Formula; Space group; System; Method; Surface energy [J/m²]
La2O2Se; I4/mmm; (001) surface; r2SCAN+rVV10; 0.99